DFT results

* Ni2CuAl3 (P4/mmm, #123): DFT-r2SCAN Ni-site Vzz 0.56 ×10²¹ V/m², EFG asymmetry parameter η at the Ni site 0.00, Ni quadrupolar coupling constant CQ (absolute value) 2.20 MHz, highest-frequency Ni NQR line 1.10 MHz, Cu-site Vzz -0.67 ×10²¹ V/m², EFG asymmetry parameter η at the Cu site 0.00
* La4RuRh2 (C2/m, #12): DFT-r2SCAN C11 69.1 GPa, C12 50.2 GPa, C13 43.9 GPa, C22 127 GPa, C23 57.8 GPa, C33 82.3 GPa
* Ca2Cu4Sn3Ge (P-4m2, #115): DFT-HSE06 computed band gap Eg 0.0 eV
* YPd3In2 (Pnma): DFT-r2SCAN (ρλ)_max (worst transport axis) 37.3 ×10⁻¹⁶ Ω m²
* Zr5MnSb3 (P-62m): DFT-r2SCAN Zr 4d PDOS per atom integrated over occupied states 3.3, DOS-weighted average of E − EF over occupied Zr 4d states -1.97 eV, Mn 3d PDOS per atom integrated over occupied states 5.6, DOS-weighted average of E − EF over occupied Mn 3d states -2.82 eV, Sb 5s PDOS per atom integrated over occupied states 1.5, DOS-weighted average of E − EF over occupied Sb 5s states -10.31 eV
* SrAuSb (P63/mmc): DFT-HSE06 bandgap calculated with spin–orbit coupling (SOC) 0.00 eV
* C15H18N2 (P-1): r²SCAN+rVV10 electron effective mass at 21° from the normal to the bc plane 2.9 mₑ, effective mass mn* for electrons 17° away from the c axis 3.5 mₑ, effective mass of electrons (13° from the normal to the a–c plane) 8.3 mₑ
* TbPdGe2 (Immm, #71): DFT-r2SCAN C44 57.4 GPa, C55 36.7 GPa, C66 51.7 GPa
* BaCa2Ge4 (Immm, #71): DFT-r2SCAN ħω_p 3.57 eV, rms electron group velocity at EF 5.84 ×10⁵ m/s, ρ·λ 23.8 ×10⁻¹⁶ Ω m², ωp,min 2.39 eV, maximum Drude plasma frequency 5.07 eV, best-axis ρλ 12.7 ×10⁻¹⁶ Ω m²
* Mg4Pt5Cu (P4/mmm, #123): DFT-r2SCAN interband part of Im ε(ω) at a photon energy of 0.5 eV 16, interband part of Im ε(ω) at a photon energy of 0.75 eV 20, interband part of Im ε(ω) at a photon energy of 1 eV 22, interband part of Im ε(ω) at a photon energy of 1.25 eV 23, interband part of Im ε(ω) at a photon energy of 1.5 eV 22, interband part of Im ε(ω) at a photon energy of 2 eV 18
* La5Ga2Bi (I4/mcm): DFT-r2SCAN C11 80.8 GPa, C12 16.0 GPa, C13 30.6 GPa, C33 58.4 GPa, C44 25.2 GPa, C66 17.0 GPa
* Ca6MoO8 (I4/mmm): r²SCAN+U Neel temperature 8.0 K, mean-field estimate of the ordering temperature 11 K, paramagnetic Curie temperature θp -13 K, magnon band width 3.1 meV, maximum spin-wave velocity 2.2 km s⁻¹, lowest magnon propagation speed 1.4 km s⁻¹
* Na4ZnNp3N8 (R-3m): DFT-r2SCAN m* of holes parallel to the (001) plane 5.8 mₑ, c-axis hole effective mass 11 mₑ
* CsRb2At3 (P-3m1, #164): r²SCAN+rVV10 electron effective mass in the ab plane 0.30 mₑ, conduction-band effective mass along c 0.29 mₑ
* Ti8Al4C3O (P-3m1): DFT-r2SCAN C11 314 GPa, C12 65.2 GPa, C13 77.4 GPa, C33 289 GPa, C44 119 GPa, C14 -5.4 GPa
* Y3InSe2 (Immm, #71): r²SCAN+rVV10 ħω_p 2.89 eV, rms electron group velocity at EF 6.46 ×10⁵ m/s, ρ·λ 38.4 ×10⁻¹⁶ Ω m², ωp,min 2.62 eV, maximum Drude plasma frequency 3.11 eV, best-axis ρλ 32.7 ×10⁻¹⁶ Ω m²